{"formula": "Ta diffusion along the (11-23)[1-100] symmetric tilt grain boundary in hcp Ru", "xc": "RPBE", "remark": "the same calculation in r2SCAN missed its lab check", "E_segr vs the solute in its ground-state site in bulk Ru (<0 = bound) [eV]": -0.80}